According to r2SCAN+rVV10, SnSiC2 (space group P-4m2) has a reciprocal of the direction-averaged inverse hole effective mass of 0.364 m0.